Crystal  Symmetry  Method  PBEsol energy gap between non-f states at the valency found in the Hubbard-I limit [eV]
Am2Mo3Si4  P21/c  PBEsol  0.0
monoclinic Eu2Ti2O7  C2/m  PBEsol  3.9